Simulation summary

Re at the coincidence interface of Ru(0001) with bcc Ta(110), most stable site, one solute atom per 0.76 nm², matched at 6:5 surface cells, rotated by 19.5°, Ta strained by 0.2% and -1.8% / r2SCAN (remark: an idealized interface, with no sites tried inside the Ta) / shortest Re-Ru distance from the solute: 2.62 Å / Bader charge of the Re solute: 0.37 e / Voronoi volume of the Re solute: 13.5 Å³